First-principles data

Crystal  Space group  Case  Method  Computed min. direct gap [eV]
tetragonal AlScBi2O6  P4/mmm, #123  -  GGA-PBEsol  1.126
rhombohedral Sn3ZrS8  R-3m, #166  uniaxial ε_[0001] = +1.6%, ε_⊥ = 0  AM05  0.647